Compound  Case  Method  Remark  Result
pristine Cu(111)  reaction [C4H9S]* + Ru(PhEt)(Et-chd) → [C4H9S]Ru(PhEt)* + Et-chd (Ru(PhEt)(Et-chd) = (1-ethyl-1,4-cyclohexadiene)(ethylbenzene)ruthenium) at a full inhibitor layer of butanethiol (bound by BuSH → C4H9S* + ½ H2; 6.1 per nm²), 1.48 nm² cell  rev-vdW-DF2//r2SCAN+rVV10  not checked against measurements; from a constrained structure, not a true saddle; its electronic state is in doubt  ETS relative to the separated reactants 7.47 eV; reaction barrier from the adsorbed state 8.03 eV
bare Ru(0001)  reaction Ru(EtCp)2 → C14H17Ru* + H* (by C-H scission; Ru(EtCp)2 = bis(ethylcyclopentadienyl)ruthenium) at a full inhibitor layer of butyltrihydroxysilane (bound by Si(nBu)(OH)3 → SiC4H11O3* + ½ H2; 5.1 per nm²), 1.57 nm² cell  rev-vdW-DF2//r2SCAN+rVV10  not checked against measurements; from a constrained structure, not a true saddle  ETS relative to the separated reactants 4.71 eV; reaction barrier from the adsorbed state 5.31 eV; transition-state energy difference between the inhibited and uninhibited surfaces (inhibited − uninhibited, each at its best site) 6.54 eV
bare W(110)  reaction [C6H5N]H* + Hf(NMe2)4 → [C6H5N]Hf(NMe2)3* + HNMe2 (Hf(NMe2)4 = tetrakis(dimethylamido)hafnium) at a full inhibitor layer of aniline (bound by aniline → C6H6N* + ½ H2; 2.7 per nm²), less one molecule per cell,, 1.48 nm² cell  rev-vdW-DF2//r2SCAN+rVV10  not checked against measurements; its electronic state is in doubt  ETS relative to the separated reactants -0.31 eV; reaction barrier from the adsorbed state 0.56 eV
amorphous HfO2 with 6.7 OH/nm²  reaction O-H* + Hf(MeCp)2Me2 → O-Hf(MeCp)Me2* + MeCpH (Hf(MeCp)2Me2 = dimethylbis(methylcyclopentadienyl)hafnium) at a full inhibitor layer of acetylacetone (enol) (bound by Hacac + OH* → C5H7O2* + H2O; 3.3 per nm²), 1.19 nm² cell  ωB97M-V//r2SCAN+rVV10  not checked against measurements; from a constrained structure, not a true saddle; one patch of a glass that a learned potential made  ETS relative to the separated reactants 4.09 eV; reaction barrier from the adsorbed state 4.92 eV; transition-state energy difference between the inhibited and uninhibited surfaces (inhibited − uninhibited, each at its best site) 4.00 eV